First-principles data

| Formula | Space group | Theory | Result |
|---|---|---|---|
| V4WMo3O22 | Cc | DFT-r2SCAN | shear modulus 46 GPa; Young's modulus 111 GPa |
| Zr2SiSe | Cmcm | DFT-r2SCAN | net moment 0.00 μB per atom |
| Na2Pb2(SO4)3 | I213 | DFT-r2SCAN | net moment 0.00 μB per atom |
| MgZnS2 | Pna21 | DD-RSH-CAM with spin-orbit coupling | calculated excess of the least direct gap over the band gap by DD-RSH-CAM 0.00 eV |